Simulation summary

r²SCAN+rVV10 gives the reaction O-MoCl4* + BH3 → O-MoHCl3* + BH2Cl (ligand swap with a co-reactant; following O-H* + MoCl5 → O-MoCl4* + HCl; the grafted Mo is bonded to one O of the surface) on OH-terminated α-cristobalite SiO2(101), 4.9 single SiOH/nm² (1.63 nm² surface cell) a d(Mo–H) at the TS (bond formed) of 1.69 Å, a d(B–Cl) at the TS (bond formed) of 1.78 Å, a R(H-B) in the transition-state geometry, bond broken of 2.19 Å, a R(Mo-Cl) in the transition-state geometry, bond broken of 2.92 Å and a lower bound on the imaginary mode frequency at the first-order saddle point of 170 cm⁻¹.

r²SCAN+rVV10 predicts that the reaction MoCp2H2 → MoH(C5H5)2* + H* (MoCp2H2 = bis(cyclopentadienyl)dihydridomolybdenum) on clean Ru(0001) (1.01 nm² supercell) (remark: a structure isn't fully relaxed) has a Mo–H separation at the saddle point for the bond that breaks of 2.21 Å and a lower bound on the saddle-point imaginary frequency of 545 cm⁻¹.

r²SCAN+rVV10 gives the reaction Mo(CO)5* + H2 → Mo(CO)5(H2) (which leaves the surface) on amorphous WO3 with 4.1 OH per nm² (a model of tungsten's native oxide), carrying the product of Mo(CO)6 → Mo(CO)5* + CO (1.46 nm² cell) (remark: one patch of a glass that a learned potential made; the precursor's own reaction is doubtful) a d_TS(Mo–H) of the bond formed in the reaction of 2.73 Å, a Mo–O separation at the saddle point for the bond that breaks of 2.87 Å, a lower bound on the saddle-point imaginary frequency of 107 cm⁻¹ and a ZPE contribution to the energy of the transition state measured from the separated reactants of 0.07 eV.